DFT results

r2SCAN predicts that the hexagonal stacking inclusion, four layers thick, on (111) in BeTe [No. 216] (both faces combined, in a supercell with a 52 Å repeat) (remark: not checked against measurements) has a theoretical bandgap of the fault-free crystal of 2.376 eV.